ZrRu3Si2Ge2 (Pm) by DFT-PBE -> near-Fermi-level density of states (DOS, window half-width ≈ 0.2 eV) 0.468 states/eV per atom